First-principles data

Ni3Te2 in P21/m by WC → D(E) averaged from about 0.2 eV below to about 0.2 eV above E_F 0.806 states/eV per atom
ordered Hf0.5Ti0.5Se2 in R-3m, pressure: 6 GPa by DFT-LDA → D(E) averaged from about 0.2 eV below to about 0.2 eV above E_F 0.566 states/eV per atom
TaNbCo4 in F-43m, spins ferromagnetic by rSCAN → D(E) averaged from about 0.2 eV below to about 0.2 eV above E_F 0.772 states/eV per atom, spin polarisation in the vicinity of the Fermi level 9.92 %
NaCl-type indium monoselenide by DFT (PBE) → D(E) averaged from about 0.2 eV below to about 0.2 eV above E_F 0.493 states/eV per atom, Fermi velocity averaged over the Fermi surface 8.512 10⁵ m/s
Bi2V3Sc3 in Amm2, pressure: 0.5 GPa by DFT (PBE) (remark: doubtful) → D(E) averaged from about 0.2 eV below to about 0.2 eV above E_F 1.173 states/eV per atom
MnCrB8 in C2/m, +1.5% biaxial strain parallel to (001) by DFT-LDA → D(E) averaged from about 0.2 eV below to about 0.2 eV above E_F 0.184 states/eV per atom, spin polarisation in the vicinity of the Fermi level 29.75 %, largest local magnetic moment (spin contribution) 0.592 Bohr magnetons
Ti4TaSc in F-43m, keeping the ScTaV4 lattice by DFT (PBE) → D(E) averaged from about 0.2 eV below to about 0.2 eV above E_F 2.110 states/eV per atom, spin polarisation in the vicinity of the Fermi level -0.10 %, largest local magnetic moment (spin contribution) 0.463 Bohr magnetons
AlBiLa2O6 in P4/mmm by DFT (r2SCAN) (remark: doubtful) → D(E) averaged from about 0.2 eV below to about 0.2 eV above E_F 0.296 states/eV per atom
RuHfSr2O6 in C2/m, +1% biaxial strain parallel to (100), zero out-of-plane strain by DFT (PBE) → D(E) averaged from about 0.2 eV below to about 0.2 eV above E_F 0.268 states/eV per atom, spin polarisation in the vicinity of the Fermi level -98.80 %, largest local magnetic moment (spin contribution) 1.456 Bohr magnetons
MoTiSnTe6 in Cm, +0.5% biaxial strain parallel to (001) by DFT-LDA → D(E) averaged from about 0.2 eV below to about 0.2 eV above E_F 0.518 states/eV per atom
ordered CoSi0.5Ge0.5 in P4/mmm by DFT (PBEsol) → D(E) averaged from about 0.2 eV below to about 0.2 eV above E_F 0.844 states/eV per atom, Fermi velocity averaged over the Fermi surface 2.789 10⁵ m/s, spin polarisation in the vicinity of the Fermi level -52.20 %, largest local magnetic moment (spin contribution) 0.602 Bohr magnetons
KMo2AgC2 in P-6m2, -1.5% uniaxial strain along [0001] by RPBE → D(E) averaged from about 0.2 eV below to about 0.2 eV above E_F 0.633 states/eV per atom, E(ε) − E(0) 1.761 meV per atom, uniaxial stress σ (positive in tension) -2.400 GPa
AgGa in Pm-3m by LAK → D(E) averaged from about 0.2 eV below to about 0.2 eV above E_F 0.360 states/eV per atom, Fermi velocity averaged over the Fermi surface 12.31 10⁵ m/s
LaCu2 in P6/mmm, at 1.5 GPa by DFT (PBEsol) → D(E) averaged from about 0.2 eV below to about 0.2 eV above E_F 0.593 states/eV per atom, Fermi velocity averaged over the Fermi surface 5.491 10⁵ m/s, polarization-averaged intraband plasma energy 5.331 eV, intraband plasma frequency ω_p (E ∥ ab) 5.744 eV, c-axis Drude plasma frequency 4.391 eV, direction-averaged ρλ 10.80 10⁻¹⁶ Ω m²
Ni2HfSi2 in I4/mmm by r2SCAN+rVV10 → D(E) averaged from about 0.2 eV below to about 0.2 eV above E_F 0.483 states/eV per atom
Sn2Au3Ni3 in R3m, pressure: 20 GPa by DFT-LDA → D(E) averaged from about 0.2 eV below to about 0.2 eV above E_F 0.427 states/eV per atom
Cu3Mn2 in C2/m, +1% biaxial strain parallel to (001) by DFT-LDA → D(E) averaged from about 0.2 eV below to about 0.2 eV above E_F 0.795 states/eV per atom, spin polarisation in the vicinity of the Fermi level -17.82 %, largest local magnetic moment (spin contribution) 2.988 Bohr magnetons
NbCrCSi in R3m, pressure: 1.5 GPa by DFT (PBEsol) → D(E) averaged from about 0.2 eV below to about 0.2 eV above E_F 0.928 states/eV per atom, Fermi velocity averaged over the Fermi surface 2.624 10⁵ m/s, spin polarisation in the vicinity of the Fermi level -9.41 %, largest local magnetic moment (spin contribution) 0.265 Bohr magnetons
NiCoHfSi2 in I-4m2, under uniaxial strain of -3% in the [001] direction by DFT (PBE) → D(E) averaged from about 0.2 eV below to about 0.2 eV above E_F 0.611 states/eV per atom, spin polarisation in the vicinity of the Fermi level -12.25 %, largest local magnetic moment (spin contribution) 0.525 Bohr magnetons, E(ε) − E(0) 7.777 meV per atom, uniaxial stress σ (positive in tension) -5.694 GPa
GaCu2Sr in R-3m by DFT (PBE) → D(E) averaged from about 0.2 eV below to about 0.2 eV above E_F 0.468 states/eV per atom, Fermi velocity averaged over the Fermi surface 6.430 10⁵ m/s
Ca2HfMnBi4 in P-4m2, +1.5% biaxial strain in the (001) plane, other dimensions held by DFT (PBEsol) → D(E) averaged from about 0.2 eV below to about 0.2 eV above E_F 0.526 states/eV per atom, spin polarisation in the vicinity of the Fermi level -55.83 %, largest local magnetic moment (spin contribution) 3.451 Bohr magnetons, E(ε) − E(0) 4.156 meV per atom, avg. in-plane stress (+ = tension) 1.662 GPa
ordered TiSi0.5Ge0.5 in Pmmm, +3% biaxial strain parallel to (001), zero out-of-plane strain by DFT (PBE) → D(E) averaged from about 0.2 eV below to about 0.2 eV above E_F 0.626 states/eV per atom, avg. in-plane stress (+ = tension) 8.466 GPa
Zn2CoTi in Fm-3m, keeping the TiPdZn2 lattice by DFT (PBE) → D(E) averaged from about 0.2 eV below to about 0.2 eV above E_F 0.681 states/eV per atom, Fermi velocity averaged over the Fermi surface 3.020 10⁵ m/s, largest local magnetic moment (spin contribution) 0.000 Bohr magnetons
Ni2PtMn in Pmm2, -1% biaxial strain parallel to (001) by DFT (PBEsol) → D(E) averaged from about 0.2 eV below to about 0.2 eV above E_F 1.116 states/eV per atom, Fermi velocity averaged over the Fermi surface 2.320 10⁵ m/s, spin polarisation in the vicinity of the Fermi level -4.10 %, largest local magnetic moment (spin contribution) 3.361 Bohr magnetons, E(ε) − E(0) 2.420 meV per atom, avg. in-plane stress (+ = tension) -3.082 GPa